At the HSE06 + spin-orbit coupling level, Ti3Ni4Sb4 (I-42m, no. 121) shows a ni(600 K) of 7.3e+16 per cm³ and a ni(900 K) of 2.1e+18 per cm³.